Computed values

Calculations on KMgAs (space group P4/nmm) with r2SCAN+rVV10 yield a K-projected mean phonon frequency of 112 cm⁻¹, a Mg-projected mean phonon frequency of 238 cm⁻¹ and an As-projected mean phonon frequency of 136 cm⁻¹.
With r2SCAN, we obtain for La$_3$AlO$_6$ (space group Cmc2$_1$) a La-projected mean phonon frequency of 140 cm⁻¹, an Al-projected mean phonon frequency of 465 cm⁻¹ and an O-projected mean phonon frequency of 381 cm⁻¹.
Calculations on ordered Mg$_{0.5}$Hg$_{0.5}$Se (space group Cm) with r2SCAN+rVV10 yield a Mg-projected mean phonon frequency of 222 cm⁻¹, a Hg-projected mean phonon frequency of 64 cm⁻¹ and a Se-projected mean phonon frequency of 136 cm⁻¹.
With r2SCAN, we obtain for SrGaAlS4 (space group P4/nbm) a Sr-projected mean phonon frequency of 98 cm⁻¹, a Ga-projected mean phonon frequency of 181 cm⁻¹, an Al-projected mean phonon frequency of 345 cm⁻¹ and a S-projected mean phonon frequency of 247 cm⁻¹.
Calculations on Cu$_4$Al (space group P2$_1$3) with r2SCAN yield a Cu-projected mean phonon frequency of 156 cm⁻¹ and an Al-projected mean phonon frequency of 309 cm⁻¹.
Calculations on DyTaO4 (space group P2/c) with r2SCAN yield a Dy-projected mean phonon frequency of 140 cm⁻¹, a Ta-projected mean phonon frequency of 188 cm⁻¹ and an O-projected mean phonon frequency of 462 cm⁻¹.
Calculations on Ba$_2$OS (space group Pmn2$_1$) with r2SCAN+rVV10 yield a Ba-projected mean phonon frequency of 93 cm⁻¹, an O-projected mean phonon frequency of 235 cm⁻¹ and a S-projected mean phonon frequency of 190 cm⁻¹.
Calculations on Eu$_2$BN$_2$Br (space group R$\bar{3}$m) with r2SCAN yield a Eu-projected mean phonon frequency of 91 cm⁻¹, a B-projected mean phonon frequency of 734 cm⁻¹, a N-projected mean phonon frequency of 499 cm⁻¹ and a Br-projected mean phonon frequency of 94 cm⁻¹.
Calculations on HgInPSe (space group R3m) with r2SCAN+rVV10 yield a ⟨ω$_{ph}$⟩ of 154 cm⁻¹, a Debye characteristic temperature from the first moment of the phonon spectrum of 296 K, a max. phononic bandgap width of 83 cm⁻¹, a ZPE of 28.7 meV per atom and a specific heat at constant volume at 298 K of 0.220 J/g·K.
With r2SCAN, we obtain for CrB-type TaB a Ta-projected mean phonon frequency of 177 cm⁻¹ and a B-projected mean phonon frequency of 578 cm⁻¹.
Calculations on FrNbV$_2$O$_8$ (space group P$\bar{3}$m1) with r2SCAN+U yield a Fr-projected mean phonon frequency of 41 cm⁻¹, a Nb-projected mean phonon frequency of 232 cm⁻¹, a V-projected mean phonon frequency of 423 cm⁻¹ and an O-projected mean phonon frequency of 405 cm⁻¹.
With r2SCAN, we obtain for BaAuSeF (space group Cmme) a Ba-projected mean phonon frequency of 94 cm⁻¹, an Au-projected mean phonon frequency of 68 cm⁻¹, a Se-projected mean phonon frequency of 145 cm⁻¹ and a F-projected mean phonon frequency of 213 cm⁻¹.
Calculations on ordered GaAs$_{0.25}$P$_{0.75}$ (space group P$\bar{4}$3m) with r2SCAN yield a Ga-projected mean phonon frequency of 180 cm⁻¹, an As-projected mean phonon frequency of 197 cm⁻¹ and a P-projected mean phonon frequency of 316 cm⁻¹.
Calculations on fluorite-type PtAl$_2$ (space group Fm$\bar{3}$m) with r2SCAN yield a Pt-projected mean phonon frequency of 108 cm⁻¹ and an Al-projected mean phonon frequency of 262 cm⁻¹.
Calculations on zircon-type LuVO$_4$ with r2SCAN yield a Lu-projected mean phonon frequency of 127 cm⁻¹, a V-projected mean phonon frequency of 435 cm⁻¹ and an O-projected mean phonon frequency of 438 cm⁻¹.
With r2SCAN, we obtain for AgBi$_2$RhO$_6$ (space group R3) an Ag-projected mean phonon frequency of 87 cm⁻¹, a Bi-projected mean phonon frequency of 113 cm⁻¹, a Rh-projected mean phonon frequency of 258 cm⁻¹ and an O-projected mean phonon frequency of 368 cm⁻¹.